Q: What does r2SCAN+rVV10 give for the reaction Ru(tmm)(CO)3 → Ru(tmm)(CO)2* + CO (Ru(tmm)(CO)3 = tricarbonyl(trimethylenemethane)ruthenium) at a full inhibitor layer of 2,2,6,6-tetramethyl-3,5-heptanedione (enol) (bound by Hthd + OH* → C11H19O2* + H2O; 1.4 per nm²) on amorphous SiO2 with 4.1 OH per nm² (1.45 nm² cell) (remark: an unconfirmed saddle; one patch of a glass that a learned potential made; the reference layer relaxed to a lower form; the slab has a lower form)?
A: The reacting Ru-O distance at the transition state is 2.97 Å and the reacting Ru-C distance at the transition state is 3.30 Å.

Q: What does r2SCAN+rVV10 give for the reaction [C7H5O]* + Ru(EtCp)2 → EtCp* + [C7H5O]Ru(EtCp)* (Ru(EtCp)2 = bis(ethylcyclopentadienyl)ruthenium) at a full inhibitor layer of benzaldehyde (bound by benzaldehyde → C7H5O* + ½ H2; 2.5 per nm²), less one molecule per cell, on Ru (0001), bare (simulation cell cross-section 1.57 nm²)?
A: The reacting Ru-O distance at the transition state is 2.07 Å, the reacting Ru-C distance at the transition state (shortest of 6) is 2.34 Å and the reacting Ru-C distance at the transition state (longest of 6) is 4.89 Å.

Task: estimate the r2SCAN+rVV10 result for the reaction [C4H10O3P]* + Ru(tmm)(CO)3 → [C4H10O3P]Ru(tmm)(CO)2* + CO (Ru(tmm)(CO)3 = tricarbonyl(trimethylenemethane)ruthenium) at a full inhibitor layer of butylphosphonic acid (bound by BuPO3H2 + OH* → PC4H10O3* + H2O; 3.3 per nm²), less one molecule per cell, on amorphous HfO2 with 6.7 OH per nm² (1.19 nm² cell) (remark: an unconfirmed saddle; one patch of a glass that a learned potential made).
Answer: reacting Ru-O distance at the transition state 2.68 Å and reacting Ru-C distance at the transition state 2.77 Å

Task: estimate the r2SCAN+rVV10 result for the reaction [C5HF6O2]* + Ru(tmm)(CO)3 → [C5HF6O2]Ru(tmm)(CO)2* + CO (Ru(tmm)(CO)3 = tricarbonyl(trimethylenemethane)ruthenium) at a full inhibitor layer of hexafluoroacetylacetone (enol) (bound by Hhfac + NH2* → C5HO2F6* + NH3; 1.7 per nm²) on amorphous Si$_3$N$_4$ with surface densities of 4.3 NH$_2$ and 4.3 NH per nm² (simulation cell cross-section 1.16 nm²) (remark: one patch of a glass that a learned potential made; the slab has a lower form).
Answer: reacting Ru-O distance at the transition state 2.77 Å and reacting Ru-C distance at the transition state 3.02 Å

Task: estimate the r2SCAN+rVV10 result for the reaction RuO4 → RuO3* + O* at a full inhibitor layer of iodoethane (bound by EtI → C2H5* + I*; 2.7 per nm²), less one molecule per cell, on Cu (111), bare (simulation cell cross-section 1.48 nm²).
Answer: reacting Ru-O distance at the transition state 2.67 Å, reacting Ru-Cu distance at the transition state 2.58 Å and reacting O-Cu distance at the transition state 1.87 Å

Q: What does r2SCAN+rVV10 give for the reaction RuO4 → RuO3* + O* at a full inhibitor layer of butanethiol (bound by BuSH → C4H9S* + ½ H2; 5.6 per nm²), less one molecule per cell, on pristine TiN(100) (simulation cell cross-section 1.78 nm²) (remark: its electronic state is in doubt; the inhibitors move aside, over an unknown barrier; the reference layer relaxed to a lower form)?
A: The reacting Ru-O distance at the transition state is 3.03 Å and the reacting O-Ti distance at the transition state is 2.50 Å.